Crystal, Symmetry, Functional, Remark, Total magnetic moment per atom [Bohr magnetons per atom]
titanium tantalum oxide (TiTaO4), Cmm2, DFT (r2SCAN), the magnetic order is undecided, 0.17